DFT results

Crystal  Space group  System  Functional  Remark  Result
BaSeCl  Immm  -  DFT-PBEsol  without LO-TO splitting  highest phonon wavenumber at q = 0 (without LO–TO splitting) 259 cm^-1
Cu₄Al₃  R3  -  optPBE-vdW  doubtful: it includes the strain energy of another functional's geometry  formation enthalpy -0.1 eV atom⁻¹
GaTaO4  Imm2  -  DFT-PBEsol  -  static relative permittivity 40
quartz-type GeO₂  -  [0001] axis strained uniaxially by -2%  AM05  doubtful  mh* (harmonic average over directions) 4.535 m₀
C₆H₆In₂F₂O₄  P-1  P = 1 GPa  r2SCAN+D3(BJ)-ATM  doubtful  mh* (harmonic average over directions) 3.182 m₀
rock-salt ZnS  -  ε_biax = -2.4% in the (001) plane, all other strains zero  DFT (r2SCAN)  -  DOS near EF (about ±0.2 eV) 0.079 states/eV per atom; E_strained − E_unstrained 14.58 meV atom⁻¹; avg. in-plane stress (+ = tension) -6.332 GPa
In₂TiSe₃  P2₁/m  in the In₂HfSe₃ lattice  hybrid DFT (HSE06)  -  calculated energy band gap 0.4 eV
Nb₂MoO₈  C2/m  -  DFT (r2SCAN)  -  ρ 4.476 g/cm^3; mean NN distance 1.882 Å; unit-cell parameter a 20.67 Å; unit-cell parameter b 3.795 Å; c 3.876 Å; cell angle beta (conventional cell) 90.31 degrees
MnFeGe  Pmmn  P = 8 GPa  DFT (r2SCAN)  -  V/N 13 Å3/atom
UFe₂Ge₂  I4/mmm  -  DFT (r2SCAN)  doubtful  DOS near EF (about ±0.4 eV) 0.800 states/eV per atom; spin polarization P close to the Fermi level -57.34 %; largest local magnetic moment (spin contribution) 2.751 μB
Sr₂Zn₄Ga₃Sn  P-4m2  P = 2 GPa  PET-MAD-S 1.6 (machine-learned potential)  -  V/N 20 Å3/atom
Mg₃La₃Pt₂Ni  P-62m  -  PET-OMat-S (machine-learned potential)  -  K0 64 GPa